Computed values

We ran HISS on W on Hf's site in HfO2 (Pca21) (net spin 2 μB at charge 0 and 3 μB at charge -1) (remark: this method missed its lab check) and found that its transition level above valence band (0/-1) is 5.46 eV and its transition level below conduction band (0/-1) is 1.51 eV.

When a Cu interstitial (Cu<sub>i</sub>) in alpha-Al<sub>2</sub>O<sub>3</sub> (total spin moment of 1 μB in the 0 charge state and 0 μB in the -1 charge state, with a metastable structure in the 0 charge state) is calculated with HISS (remark: one charge is never the lowest (negative U); this method missed its lab check), the transition level above valence band (0/-1) is 7.36 eV and the transition level below conduction band (0/-1) is 2.08 eV.

When a defect pair of Ca substituting for Ga and Hf substituting for Ga (Ca<sub>Ga</sub>–Hf<sub>Ga</sub>) in monoclinic Ga<sub>2</sub>O<sub>3</sub> (ground-state structure at each charge state q) is calculated with DD-r2SCAN (remark: not checked against measurements), the transition level above valence band (+1/0) is 1.25 eV, the pressure coefficient of the transition level's height above the valence band (+1/0) is -6 meV/GPa and the pressure coefficient of the transition level's depth below the conduction band (+1/0) is 51 meV/GPa.